Simulation summary

Calculations on rutile-type tungsten dioxide with PBE yield an enthalpy of formation of -1.86 eV/atom. Experimentally, WO2 (P21/c) has a formation enthalpy of -587 kJ/mol.
With PBE, we obtain for Lu₂Ru₂GeSi in Pmn2₁ an enthalpy of formation of -0.75 eV/atom.
Calculations on PdPt₅GeSi₅ in Pm with PBE yield an enthalpy of formation of -0.55 eV/atom.
With SCAN, we obtain for YScInN₃ in I4mm an enthalpy of formation of -1.34 eV/atom.